Calculated properties

When tetragonal ZnAu4Pd5 (P4/mmm) is calculated with r²SCAN, the interband part of Im ε(ω) at a photon energy of 0.5 eV is 52, the interband part of Im ε(ω) at a photon energy of 0.75 eV is 31, the interband part of Im ε(ω) at a photon energy of 1 eV is 23, the interband part of Im ε(ω) at a photon energy of 1.25 eV is 23, the interband part of Im ε(ω) at a photon energy of 1.5 eV is 20 and the interband part of Im ε(ω) at a photon energy of 2 eV is 16.

We ran r²SCAN on orthorhombic MnNbTaB4 (Imm2) and found that its bulk modulus K is 265 GPa.